Simulation summary

a single Ni adatom on Cu(100) under 3% of biaxial compression
functional: DFT-PBEsol
remark: not checked against measurements
hopping diffusion barrier in the easiest direction: 0.760 eV
barrier for exchange with a surface atom: 1.049 eV

WC in P-6m2, hexagonal, N trapped at a vacancy of W
functional: RPBE on rescaled r2SCAN geometries
remark: not checked against measurements
log10 of the vacancies per host atom needed to trap half of the N (100 °C): -57.5
log10 of the vacancies per host atom needed to trap half of the N (400 °C): -32.4
log10 of the vacancies per host atom needed to trap half of the N (800 °C): -20.8